Calculated properties

We ran r2SCAN+rVV10 on P4/nmm LaCuOS(101) on R-3c Al2O3(0001) and found that its work of separation W_sep is 1.66 J/m², its shortest distance across the interface is 1.76 Å and its interfacial dipole shift is -0.567 eV.